compound; symmetry; system; theory; result
HfCuSiP; P4/nmm; -; r2SCAN; enthalpy of formation -0.71 eV/atom
KGaSnS4; I-4, tetragonal; -; SevenNet-l3i5 (machine-learned potential); volume 29.9 Å^3/atom
Ga2BPAs2; Imm2, orthorhombic; +3% biaxial strain in (001), no Poisson relaxation; r2SCAN+D3(BJ); electron band mass 0.29 m_0
CoPtBr6; C2/m; spins ferromagnetic; HSE06; maximum spin magnetic moment on a single atom 2.669 μ_B
TaCo6Ge5; Cmmm, orthorhombic; -; PBEsol; enthalpy of formation -0.17 eV/atom
LaSc3O6; Imm2, orthorhombic; under biaxial strain of +1% in the (010) plane; SevenNet-0+D3(BJ) (machine-learned potential); "energy relative to the unstrained structure 2.488 meV per atom; average of the two in-plane principal stresses (tension taken as positive) 3.165 GPa"
Ag2CdZn3Ga2S8; P1, triclinic; -; r2SCAN; electron band mass 0.18 m_0
CdSnZnSe3; P3m1, trigonal; -; PBEsol; "lattice constant a 3.969 Å; lattice parameter c 9.747 Å; ρ 6.661 g/cm3; mean nearest-neighbour (NN) spacing 2.770 Å"